Simulation summary

Be4W2H12C3O8F4 (Cmc21)
functional: r²SCAN+rVV10
calculated band gap: 5.3 eV

Cu3PaSe4 (P-43m)
functional: hybrid DFT (HSE06)
calculated band gap: 1.3 eV

RaGeO3 (R-3m)
functional: DFT (r2SCAN)
calculated band gap: 2.1 eV

Mg2AlSiSe4 (P-3m1)
functional: hybrid DFT (HSE06)
calculated band gap: 1.3 eV